Computed values

Q: What does PBEsol give for In5Ag4Au3 (Cm) (-0.75% equibiaxial strain in (010))?
A: The atomic volume is 19.5 Å³ per atom.